With vdW-DF-C09, we obtain for In4Ga2NSb5 in P3m1, no. 156 an average DOS within approximately ±0.4 eV of the Fermi level of 0.144 states/eV per atom.

With DFT (PBEsol), we obtain for the lanthanum iron aluminum oxide La3FeAl2O9 in P4/mmm, no. 123 (at a pressure of 4 GPa) (remark: doubtful: the k-mesh, or the interpolation on it, may be too coarse) a maximum site-projected spin moment of 2.191 Bohr magnetons.

With DFT (PBEsol), we obtain for HfMoSi in P3m1 a mean atomic volume of 17.4 Å³ per atom.

With rVV10, we obtain for AlBN2 in Amm2, no. 38 (at a pressure of 0.5 GPa) a computed bandgap of 2.59 eV.